DFT results

tetragonal Hf2CB (space group I41/amd) (on the lattice of Hf2CN) was studied in TM, where its density of states within about 0.2 eV of the Fermi energy equals 0.299 states/eV per atom.
Within AM05, orthorhombic Sc2Ru4BCSi2 (space group Amm2) is found to have a calculated energy band gap of 0.00 eV.
Within mBEEF, tetragonal BaY2Ag3 (space group P4/mmm) is found to have a density of states within about 0.2 eV of the Fermi energy of 0.677 states/eV per atom.
Co2FeCu7 (space group Pm) was studied in AM05, where its magnetic moment equals 0.55 Bohr magnetons per atom.